HSE06 hybrid DFT run on K3Cl2Br in P-3m1 finished: volume = 34 Å³ per atom